## gaseous GaCl2(NMe3), name: dichloro(trimethylamine)gallium
ωB97M-V without VV10//ωB97X-D3(BJ) results
remark: not checked against measurements
mean static electronic polarizability: 16.2 Å³